Simulation summary

HSE06 on r2SCAN+rVV10 geometries gives polar orthorhombic (Pca21) ZrO2 with Sr on 6.25% of the cation sites and Nb on 12.5% of the cation sites (stress-free, one quasi-random Zr26Nb4Sr2O64 cell, uniform polarization reversal with the polar and spacer layers swapping roles) a calculated Eg (at the transition state) of 4.52 eV. DFT-PBEsol gives (Ta, N) co-substituted perovskite BaZrO3 (1 Ta on Zr sites and 1 N on O sites per 8 formula units) (lowest arrangement found, stress-free, space group P4) (remark: not checked against measurements) a calculated Eg of 2.46 eV. HSE06 on r2SCAN+rVV10 geometries gives Ba,W-codoped polar orthorhombic HfO2 (Pca2₁) with 3.12% Ba and 3.12% W on the cation sites (stress-free, one quasi-random Hf30BaWO64 cell, uniform polarization reversal with the polar and spacer layers swapping roles) a calculated Eg (at the transition state) of 4.28 eV. hybrid DFT (HSE06) gives tetragonal HfO2 (P42/nmc) with La at 12.5% of cation sites, vacancies on 3.12% of O sites for charge compensation, and the dopants filling adjacent a-normal cation planes of the polar phase in turn (stress-free, Hf28La4O62 cell) (remark: not checked against measurements; the tetragonal cell is distorted, and is tetragonal only on average) a calculated Eg (counting any defect levels) of 5.86 eV. HSE06 on r2SCAN+rVV10 geometries gives Zn/W co-substituted wurtzite GaN with cation-site fractions of 12.5% Zn and 4.17% W (stress-free, one quasi-random Ga40Zn6W2N48 cell) (remark: this method missed its lab check) a calculated Eg (counting any defect levels) of 2.02 eV. DFT-PBEsol predicts that (Mg, Ti) co-doped layered hexagonal GaN with 8.33% Mg and 8.33% Ti on the cation sites, layers held flat (clamped to the wurtzite phase's (0001) plane at 0% biaxial strain, one quasi-random Ga40Mg4Ti4N48 cell) (remark: the same calculation in HSE06 missed its lab check) has a calculated Eg (counting any defect levels) of 1.67 eV. rev-vdW-DF2 gives a parallel bilayer of GaSe-type AlS on HfS2 in AbC BccB stacking (sites lettered from the bottom, anions in capitals, strained to a common lattice) (remark: not checked against measurements) a calculated Eg of 0.96 eV. r2SCAN+rVV10 gives monoclinic (P21/c) Hf0.5Zr0.5O2 with Tb on 6.25% of the cation sites and compensating vacancies on 1.56% of the O sites (stress-free, one quasi-random Hf15Zr15Tb2O63 cell) (remark: not checked against measurements; 4f levels left out) a calculated Eg (counting any defect levels) of 4.17 eV. rev-vdW-DF2 predicts that a van der Waals bilayer of WSSe in AbA BcB registry with the S sides of its two S-W-Se layers facing each other (at +4% biaxial strain, sites lettered from the bottom, anions in capitals) (remark: not checked against measurements) has a calculated Eg of 0.39 eV. HSE06 on r2SCAN+rVV10 geometries gives antipolar orthorhombic (Pbca) Hf0.5Zr0.5O2 with Sr on 3.12% of the cation sites and compensating vacancies on 1.56% of the O sites (clamped to the polar phase's (111) plane at +3% biaxial strain, in its own lowest orientation, one quasi-random Zr16Hf15SrO63 cell) (remark: not checked against measurements) a calculated Eg (counting any defect levels) of 5.38 eV. HSE06 on r2SCAN+rVV10 geometries predicts that a parallel bilayer of MgCl2 on GaS in AbbA CaB stacking (sites lettered from the bottom, anions in capitals, strained to a common lattice) (remark: not checked against measurements) has a calculated Eg of 3.20 eV. DFT (LDA) gives antipolar orthorhombic (Pbca) HfO2 with Ce on 12.5% of the cation sites (clamped to the polar phase's (111) plane at 0% biaxial strain, in its own lowest orientation, one quasi-random Hf28Ce4O64 cell) (remark: not checked against measurements) a calculated Eg (counting any defect levels) of 2.17 eV.